zinc-blende gallium arsenide, point defect Cu_i, at the chemical-potential limit giving the lowest formation energy, Δμ(Cu) = 0 eV (elemental reference) by r2SCAN with HSE06 band edges + a hydrogenic model with r2SCAN's band mass (remark: a lower state may be missing; not checked against measurements) → formation energy with Fermi level at valence band top (charge 0) 2.35 eV